Computed values

Ti5NbC3 [C2/m] was studied in r²SCAN, where its bulk modulus equals 202 GPa.

rock-salt LaAs was studied in r²SCAN, where its bulk modulus equals 70 GPa. Experimentally, LaAs (Fm-3m) has a bulk modulus of 92 GPa.

Ho2RuZn3 [R-3m] was studied in r²SCAN, where its bulk modulus equals 106 GPa.

Within r²SCAN, MnFeB2 [Amm2] is found to have a bulk modulus of 240 GPa.

Ag2MgGeTe4 [I-4] was studied in r²SCAN+rVV10, where its bulk modulus equals 44 GPa.

Within r²SCAN, Ti3Ru4Si [R-3m] is found to have a bulk modulus of 247 GPa.

Within r²SCAN, Ca8N5 [F-43m] is found to have a bulk modulus of 57 GPa.

La2Pd2O7 [Fd-3m] was studied in r²SCAN+rVV10, where its bulk modulus equals 183 GPa.

Within r²SCAN, Ti3Ag [P4/nmm] is found to have a bulk modulus of 112 GPa.

Within r²SCAN, Ti3InC2 [P63/mmc] is found to have a bulk modulus of 161 GPa.

Within r²SCAN, Fe5IrSi2 [R3m] is found to have a bulk modulus of 207 GPa.

FeN3O3Cl [P63mc] was studied in r²SCAN+U+rVV10, where its bulk modulus equals 13 GPa.

Within r²SCAN, Y2Os5P2 [P4/mmm] is found to have a bulk modulus of 204 GPa.

ScPt2 [I41/amd] was studied in r²SCAN, where its bulk modulus equals 188 GPa.

Within r²SCAN, Y2Ni7 [R-3m] is found to have a bulk modulus of 150 GPa.

Within r²SCAN+rVV10, RbSeO2F [P21/m] is found to have a bulk modulus of 22 GPa.